DFT results

Compound  System  Theory  Remark  Overall reaction energy per removed atom [eV]
α-AlF3(01-12) with one added AlF3 unit  reaction Al* + 3 F* + 3 H(Me2amd)(g) → Al(Me2amd)3(g) + 3 HF(g) (Me2amd = N,N'-dimethylacetamidinate) at the added Al atom (originally bonded to 5 F), 1.92 nm² cell  rev-vdW-DF2//r2SCAN+rVV10  r2SCAN+rVV10 missed its lab check on which materials etch  3.78